crystal; case; theory; remark; decadic logarithm of the reactive sticking coefficient at 300 °C in the absence of blocking by the layer
Mo(C6H6)2(ads) → Mo(C6H6)(ads) + C6H6(ads) on H-covered Mo(110), initial H coverage 4.6 atoms nm⁻²; surface cell area 1.75 nm²; harmonic transition-state theory on r2SCAN+rVV10//rev-vdW-DF2; "the same calculation in rev-vdW-DF2 missed its lab check on clean surfaces' barriers; a lower path, on which other bonds change too, may exist; the path may rise further; any barrier to entering the layer is left out; only an estimate, as no saddle converged; may be too fast, as any rise to the separated fragments isn't counted"; 0.0
the reaction Ru(dmbd)(CO)3* → Ru(dmbd)(CO)2* + CO* on Ru(0001) precovered with 0.6 dmbd per nm²; 1.59 nm² cell, dmbd: 2,3-dimethylbutadiene; harmonic transition-state theory on optB88-vdW//rev-vdW-DF2; "the same calculation in rev-vdW-DF2 missed its lab check on clean surfaces' barriers; may be too fast, as any rise to the separated fragments isn't counted"; 0.0